Formula, Space group, experiment, Functional, Result
alpha-antimony tritelluride, -, "density 6.52 g/cm³ (rhombohedral, 298 K), cohesive energy 2.53 eV per atom (heats of formation)", GGA-PBE, density ρ 6.04 g/cc; formation energy with respect to competing phases -34 meV atom⁻¹; cohesive energy per atom 2.66 eV atom⁻¹
Cs1 Fe2 O8 P2, #82, -, r2SCAN meta-GGA, density ρ 2.87 g/cc; cohesive energy per atom 5.18 eV atom⁻¹; N(EF) 0.77 per eV per atom
Zn3 Zr1, #194, -, r2SCAN meta-GGA, density ρ 7.45 g/cc; formation energy with respect to competing phases -16 meV atom⁻¹; cohesive energy per atom 2.85 eV atom⁻¹; N(EF) 0.41 per eV per atom
F7 Gd2 Na1, #71, -, GGA-PBE, density ρ 5.83 g/cc; formation energy with respect to competing phases 63 meV atom⁻¹; cohesive energy per atom 5.39 eV atom⁻¹
Au2 Gd1 Si2, #139, -, GGA-PBE, density ρ 10.66 g/cc; formation energy with respect to competing phases -40 meV atom⁻¹; cohesive energy per atom 4.37 eV atom⁻¹; N(EF) 0.32 per eV per atom
As2 Na1 Pb1 Rb2, #72, -, r2SCAN meta-GGA, density ρ 4.58 g/cc; formation energy with respect to competing phases 2 meV atom⁻¹; cohesive energy per atom 2.35 eV atom⁻¹; N(EF) 0.29 per eV per atom
Pb2 Se2 Sn1 Ta1, #187, -, r2SCAN meta-GGA, density ρ 9.17 g/cc; formation energy with respect to competing phases 77 meV atom⁻¹; cohesive energy per atom 4.09 eV atom⁻¹; N(EF) 0.52 per eV per atom
H1 O6 Re2, #38, -, r2SCAN meta-GGA, density ρ 7.27 g/cc; formation energy with respect to competing phases 34 meV atom⁻¹; cohesive energy per atom 5.42 eV atom⁻¹; N(EF) 0.31 per eV per atom